First-principles data

Compound & Space group & Case & Functional & Remark & Result \\
\hline
PdNiP(100) & P4/nmm & 10.7 Å film & hybrid DFT (HSE06) & - & vacuum work function 5.2 eV \\
NiAs-type CoSb(11-20) & - & 5.7 Å film & DFT (LDA) & - & vacuum work function 4.7 eV \\
SrAuAs & P-6m2 & - & DFT (r2SCAN) & - & DOS within ~0.4 eV of EF 0.193 states/eV per atom \\
Hf3TaC2N2 & Cmmm & - & DFT (LDA) & - & DOS within ~0.4 eV of EF 0.280 states/eV per atom \\
NbPt2 & Immm & - & DFT (r2SCAN) & - & DOS within ~0.4 eV of EF 0.529 states/eV per atom \\
ordered Sn2.5Si0.5C & Pm & - & DFT (r2SCAN) & - & formation energy 0.7 eV/atom \\
K2MgCoH6 & P-3 & neutral interstitial lithium atom (Li_i), 30-atom cell, from the pure elements & r²SCAN+rVV10 & - & ΔEf 0.9 eV \\
Sr2CdAs2 & Cmc21 & (100) surface, 8.8 Å film & DFT (PBEsol) & - & theoretical min. direct gap 0.434 eV \\
Ti2Si(10-10) & P63/mmc & 7.6 Å film & DFT (PBEsol) & - & vacuum work function 4.1 eV \\
YNi11Si & C2/m & neutral nickel vacancy defect (v_Ni) (next to 8 Ni and 2 Si), 26-atom cell & hybrid DFT (HSE06) & - & DOS within ~0.4 eV of EF 0.307 states/eV per atom; spin polarization near the Fermi level -9.85 %; total spin moment ms of the cell 14.44 μ_B; largest local magnetic moment (spin contribution) 1.033 μ_B \\
Sc2PtSn & P21/m & - & DFT (r2SCAN) & - & unit-cell edge length a 5.721 angstrom; b-axis length 4.414 angstrom; unit-cell edge length c 7.116 angstrom; ρ 8.056 g/cm3; avg. NN distance rNN 2.806 angstrom; cell angle beta (conventional cell) 112.2 ° \\
LaPtGeSi(010) & P21/m & 13.0 Å film & PET-OMat-S (machine-learned potential) & - & surface energy σ 1.1 J/m^2 \\
InGaNAs & Cm & - & DFT (PBEsol) & - & lowest optical phonon frequency at Γ (imaginary shown as negative) 31.28 1/cm \\
Y4Sc4CdIn23 & I4/mmm & - & hybrid DFT (HSE06) & - & DOS within ~0.4 eV of EF 0.371 states/eV per atom \\
Sc3Au2AlZn3 & Cm & - & MACE-MPA-0 (machine-learned potential) & - & bulk modulus K 83 GPa \\
TaIr2Cu & I4/mmm & - & hybrid DFT (HSE06) & - & DOS within ~0.4 eV of EF 0.365 states/eV per atom \\
Y2CuSe(100) & Cmcm & 11.6 Å film & DFT (PBEsol) & - & surface energy σ 1.3 J/m^2 \\
Ti4SiC2S & P-6m2 & (11-20) surface, 4.6 Å film & HSEsol & - & vacuum work function 3.7 eV \\
Ba4Cu4TeSSe4 & P-1 & - & DFT (r2SCAN) & doubtful: the cell and its end members may not have kept one structure & ΔE_mix vs. C2/m Ba2Cu2SSe2 and C2/m Ba2Cu2TeSe2 18.61 meV/atom \\
ordered Hf0.2Zr0.8C & C2/m & neutral zirconium vacancy defect (v_Zr) (site 2 of 2), 30-atom cell, from the pure elements & hybrid DFT (HSE06) & doubtful: it includes the strain energy of another functional's geometry & ΔEf 10.9 eV \\
Ga4AlN3P2 & C2 & - & DFT (PBEsol) & - & hole eff. mass (directional harmonic avg.) 0.329 m₀; isotropic shear modulus μ (Hill approximation) 74.32 GPa; VRH Young's modulus 188.0 GPa; Poisson's ratio νH in the Hill approximation 0.265; empirically predicted hardness HV 11.22 GPa \\
LaY2Pd9 & P4/mmm & lutetium incorporated on the yttrium sublattice (Lu_Y), 1 in 4 & r²SCAN+SOC & - & DOS within ~0.4 eV of EF 0.422 states/eV per atom \\
KNbO3 & Amm2 & Sn substituting for Nb, 1 in 8 & DFT (LDA) & doubtful: it includes the strain energy of another functional's geometry & substitution energy 6.1 eV \\
SrCrNiP2 & I-4m2 & neutral C interstitial, 25-atom cell & hybrid DFT (HSE06) & - & DOS within ~0.4 eV of EF 0.361 states/eV per atom \\
Cs2GeBr3Cl2I & Cm & - & DFT (LDA) & doubtful: it includes the strain energy of another functional's geometry & formation energy -1.4 eV/atom \\
CaAl2Se4 & Cccm & zinc incorporated on the aluminum sublattice (Zn_Al), 1 in 12 & DFT (LDA) & doubtful: it includes the strain energy of another functional's geometry & substitution energy 2.0 eV \\
Se & - & (001)-oriented slab, about 11 Å thick, with S for the outermost Se & rev-vdW-DF2 & - & DOS within ~0.2 eV of EF 0.305 states/eV per atom \\
CoPt & - & (10-10) film, about 9 Å thick, with Al for the outermost Pt & DFT (r2SCAN) & - & vacuum work function 5.0 eV \\
A15 Ta3Au & Pm-3n & niobium incorporated on the gold sublattice (Nb_Au), 12.5% Nb & hybrid DFT (HSE06) & - & DOS within ~0.4 eV of EF 0.794 states/eV per atom \\
WMn2 & Fd-3m & chromium incorporated on the manganese sublattice (Cr_Mn), 1 in 16 & optB86b-vdW & - & DOS within ~0.4 eV of EF 1.315 states/eV per atom \\
PdAuAgIn2 & P3m1 & - & DFT (PBEsol) & - & DOS within ~0.4 eV of EF 0.378 states/eV per atom \\
MnCO3 & P2/c & neutral carbon vacancy defect (v_C), 40-atom cell & DFT (r2SCAN) & not the ground state & average displacement of first-nearest-neighbor atoms away from the defect site 0.363 angstrom; largest host-atom relaxation distance 0.436 angstrom \\